Simulation summary

With GGA-PBE, we obtain for CuCo₇ (P4/mmm, tetragonal) (-1% biaxial strain parallel to (001)) a density of states within about 0.2 eV of the Fermi energy of 1.133 states/eV per atom, a spin polarisation near the Fermi level of -72.97 %, a maximum atom-resolved spin moment of 1.654 μB, a total energy per atom referenced to zero strain of 1.589 meV per atom and an average of the two in-plane principal stresses (tension taken as positive) of -2.347 GPa. With r²SCAN, we obtain for TiPdZn₂ (P4/mmm, tetragonal) a density of states within about 0.2 eV of the Fermi energy of 0.737 states/eV per atom and an average electron speed at the Fermi level of 3.625 10⁵ m/s. With LDA, we obtain for Fe3Pt2Mn3 (P-4m2) (remark: not the ground state) a density of states within about 0.2 eV of the Fermi energy of 1.872 states/eV per atom, a spin polarisation near the Fermi level of 8.01 % and a maximum atom-resolved spin moment of 2.549 μB. With GGA-PBEsol, we obtain for a sheet of SbGaSe2Te a density of states within about 0.2 eV of the Fermi energy of 0.313 states/eV per atom. Calculations on TiW₄ (Fmmm, orthorhombic) (+0.8% biaxial strain parallel to (001)) with GGA-PBE yield a density of states within about 0.2 eV of the Fermi energy of 0.688 states/eV per atom, a total energy per atom referenced to zero strain of 3.025 meV per atom and an average of the two in-plane principal stresses (tension taken as positive) of 3.515 GPa. With revPBE, we obtain for Nb₃RuN₄ (P3m1, trigonal) (+1.5% biaxial strain parallel to (0001)) a density of states within about 0.2 eV of the Fermi energy of 0.458 states/eV per atom. With GGA-PBE, we obtain for TaNb2C3 (P-3m1) (+3.6% uniaxial strain along [0001]) a density of states within about 0.2 eV of the Fermi energy of 0.350 states/eV per atom, a total energy per atom referenced to zero strain of 19.49 meV per atom and a σ (uniaxial, tension positive) of 15.39 GPa. With GGA-PBE, we obtain for MnFe₂ (Fmmm, orthorhombic) (-3% biaxial strain parallel to (001)) a density of states within about 0.2 eV of the Fermi energy of 1.083 states/eV per atom, an average electron speed at the Fermi level of 3.186 10⁵ m/s, a spin polarisation near the Fermi level of 43.95 %, a maximum atom-resolved spin moment of 2.178 μB, a total energy per atom referenced to zero strain of 31.16 meV per atom and an average of the two in-plane principal stresses (tension taken as positive) of -14.13 GPa. With MS2, we obtain for MnCoB₂ (Pmn2₁, orthorhombic) a density of states within about 0.2 eV of the Fermi energy of 0.429 states/eV per atom, a spin polarisation near the Fermi level of -42.01 % and a maximum atom-resolved spin moment of 1.931 μB. With GFN1-xTB (tight binding), we obtain for Ge₇C (Amm2, orthorhombic) a density of states within about 0.2 eV of the Fermi energy of 0.125 states/eV per atom. With GGA-PBE, we obtain for hcp magnesium (P = 1 GPa) a density of states within about 0.2 eV of the Fermi energy of 0.425 states/eV per atom, a direction-averaged Drude plasma frequency of 7.747 eV, a bare in-plane plasma frequency ω_p,ab of 7.563 eV, a Drude ħω_p (c-axis component) of 8.102 eV, a product of resistivity and electron mean free path, averaged over directions of 9.428 10⁻¹⁶ Ω m² and a bulk resistivity × MFP, basal plane of 9.711 10⁻¹⁶ Ω m². Calculations on Mo₂AuGa (P4/mmm, tetragonal) with GGA-PBEsol yield a density of states within about 0.2 eV of the Fermi energy of 0.639 states/eV per atom and an average electron speed at the Fermi level of 4.002 10⁵ m/s. With r²SCAN, we obtain for In₂AlNAs₂ (P3m1, trigonal) a density of states within about 0.2 eV of the Fermi energy of 0.094 states/eV per atom. With PBE+rVV10L, we obtain for AuGaS2 (P-6m2) a density of states within about 0.2 eV of the Fermi energy of 0.283 states/eV per atom. With SCAN, we obtain for ScNbSe3 (R-3) (remark: doubtful) a density of states within about 0.2 eV of the Fermi energy of 0.530 states/eV per atom. With LDA, we obtain for MnP-type nickel monosilicide (+2.4% equibiaxial strain in (001), other strain components zero) a density of states within about 0.2 eV of the Fermi energy of 0.257 states/eV per atom, a total energy per atom referenced to zero strain of 18.39 meV per atom and an average of the two in-plane principal stresses (tension taken as positive) of 10.08 GPa.